Computed values

orthorhombic CaLaIrCu (Amm2) by DFT (PBEsol) → average DOS within approximately ±0.2 eV of the Fermi level 0.571 states/eV per atom, Fermi velocity averaged over the Fermi surface 4.030 10⁵ m/s, G_Hill 29.09 GPa, Young's modulus (Voigt–Reuss–Hill average) 76.18 GPa, Hill-averaged Poisson ratio 0.309, longitudinal sound velocity vl (polycrystalline) 3.640 km/s
YSc2Te4, (001) surface slab, about 13 Å thick (on the ordered crystal's own axes) by HSE12s → average DOS within approximately ±0.2 eV of the Fermi level 0.457 states/eV per atom
monoclinic Hf6C5O(010) surface (C2/m), 9.8 Å film by DFT (PBEsol) (remark: doubtful) → average DOS within approximately ±0.2 eV of the Fermi level 0.395 states/eV per atom
metallic silver, (311) surface slab, about 10 Å thick, with Pt for the outermost Ag by DFT (r2SCAN) → average DOS within approximately ±0.2 eV of the Fermi level 0.409 states/eV per atom
tetragonal HfZrAg(110) surface (P4/mmm), 9.0 Å film by DFT-LDA → average DOS within approximately ±0.2 eV of the Fermi level 1.285 states/eV per atom
tetragonal CaIrCoSi2 (I-4m2) by r2SCAN-L → average DOS within approximately ±0.2 eV of the Fermi level 0.329 states/eV per atom
trigonal HfTa3C2As2(11-20) surface (P3m1), 5.0 Å film by r2SCAN+SOC → average DOS within approximately ±0.2 eV of the Fermi level 0.481 states/eV per atom
rhombohedral SrCu3(11-20) surface (R-3m), 6.2 Å film by TASK → average DOS within approximately ±0.2 eV of the Fermi level 0.297 states/eV per atom
tetragonal BaFeCoP2 (I-4m2) by DFT-LDA → average DOS within approximately ±0.2 eV of the Fermi level 0.479 states/eV per atom
tetragonal La4YSn3(100) surface (I4/mcm), 12.4 Å film by DFT (PBEsol) → average DOS within approximately ±0.2 eV of the Fermi level 1.072 states/eV per atom
triclinic TaMo4Se10 (P1), two-dimensional crystal, 2 layers by r2SCAN+D3(BJ) → average DOS within approximately ±0.2 eV of the Fermi level 0.332 states/eV per atom
tetragonal Ca5Ga(101) surface (P4/mmm), 10.9 Å film by optB88-vdW → average DOS within approximately ±0.2 eV of the Fermi level 1.081 states/eV per atom
Zr2Sn, (100) surface slab, about 8 Å thick, with Pb for the outermost Sn by DFT (PBEsol) → average DOS within approximately ±0.2 eV of the Fermi level 1.298 states/eV per atom
rhombohedral Mg3Ni2In2(10-11) surface (R-3m), 11.5 Å film by DFT (PBEsol) → average DOS within approximately ±0.2 eV of the Fermi level 0.477 states/eV per atom
In4GaTe5 (Immm) by MS1 (remark: doubtful) → average DOS within approximately ±0.2 eV of the Fermi level 0.445 states/eV per atom
tetragonal MgMnP(100) surface (P4/nmm), 3.7 Å film by DFT-LDA → average DOS within approximately ±0.2 eV of the Fermi level 0.753 states/eV per atom, spin polarization around the Fermi energy -32.44 %, maximum local spin moment 3.485 Bohr magnetons
tetragonal MnAl4(110) surface (I4/m), 8.8 Å film by TASK → average DOS within approximately ±0.2 eV of the Fermi level 0.404 states/eV per atom, spin polarization around the Fermi energy -14.25 %, maximum local spin moment 3.407 Bohr magnetons
tetragonal CoNi2Zn (P4/mmm) by optPBE-vdW → average DOS within approximately ±0.2 eV of the Fermi level 0.886 states/eV per atom, Fermi velocity averaged over the Fermi surface 2.985 10⁵ m/s, spin polarization around the Fermi energy -57.92 %, maximum local spin moment 1.675 Bohr magnetons
tetragonal Mo4AlS8(001) surface (I-4m2), 14.5 Å film by DFT (PBEsol) → average DOS within approximately ±0.2 eV of the Fermi level 0.570 states/eV per atom, spin polarization around the Fermi energy -0.88 %, maximum local spin moment 0.022 Bohr magnetons
tetragonal HfNb2Si2(100) surface (P4/mbm), 10.2 Å film by DFT (r2SCAN) → average DOS within approximately ±0.2 eV of the Fermi level 0.700 states/eV per atom
trigonal La6RhCo2 (P-31m) by rMS-RPBEl → average DOS within approximately ±0.2 eV of the Fermi level 0.875 states/eV per atom
Ru2BiO6 (P-31m) by hybrid DFT (HSE06) → average DOS within approximately ±0.2 eV of the Fermi level 0.655 states/eV per atom
tetragonal Nb5Ir4Pd(110) surface (P4/mmm), 4.0 Å film by DFT (r2SCAN) → average DOS within approximately ±0.2 eV of the Fermi level 1.034 states/eV per atom
tetragonal Nb2Pt(101) surface (I4/mcm), 10.0 Å film by hybrid DFT (HSE06) → average DOS within approximately ±0.2 eV of the Fermi level 0.745 states/eV per atom